Crystal  Space group  System  Theory  Remark  Result  experimental value
cubic ZnS  -  biaxially strained by -3.6% in the (001) plane, cell otherwise fixed  HSE  -  theoretical VBM–CBM gap 3.78 eV  unstrained ZnS (zincblende, F-43m): band gap 3.66 eV (300 K, direct)
Mo2Co3Ni3  Pmmm  -  GGA-PBEsol  -  N(E_F) 1.202 states/eV per atom  -
IrCoNi2Si8  P2/m  -  SevenNet-l3i5 (machine-learned potential)  without LO-TO splitting  maximum zone-center phonon frequency (no LO-TO splitting) 369 cm^-1  -
Sc2SeTe2  Cm  -  r²SCAN  doubtful  DOS within ~0.2 eV of E_F 0.192 states/eV per atom  -
TiMoN2  P3m1  -  AM05  -  total magnetic moment per atom 0.00 μB per atom  -
Ta6NbC7  R-3m  -  SCAN  -  DOS within ~0.4 eV of E_F 0.301 states/eV per atom  -
InS  -  2D sheet  GGA-PBE  -  CBM depth below vacuum 4.65 eV  -
B20 MnSi  -  -  GGA-PBEsol  -  unit-cell parameter a 4.484 Å; D_calc 6.116 g/cm^3; average nearest-neighbor distance ⟨d_NN⟩ 2.267 Å; minimum Mn–neighbor distance d_min 2.267 Å  a = 4.548 Å (B20 (FeSi type)), density 5.9 g/cm³ (cubic)
InF3  Pm-3m  -  GGA-PBE  without LO-TO splitting  maximum zone-center phonon frequency (no LO-TO splitting) 516 cm^-1  -
MnTe  Fm-3m  biaxially strained by +1.5% in the (111) plane, cell otherwise fixed  RPBE  not the ground state  N(E_F) 0.469 states/eV per atom; mean Fermi velocity ⟨v_F⟩ 4.860 10⁵ m/s; spin polarization near the Fermi level 16.63 %; max. atomic spin moment m_s 4.458 Bohr magnetons; strain energy 2.988 meV atom⁻¹; direction-averaged in-plane stress σ_ip (positive for tension) 1.341 GPa  unstrained MnTe (NiAs type, P63/mmc): ordered moment 5 μB (for Mn)
Na3AsP2H18  P-3m1  +1.5% equibiaxial strain in (10-10)  HSE  -  theoretical VBM–CBM gap 0.93 eV  -
TaVN2  P-6  +2% biaxial strain in the (0001) plane  GGA-PBE  -  (0001) out-of-plane strain -0.805 %  -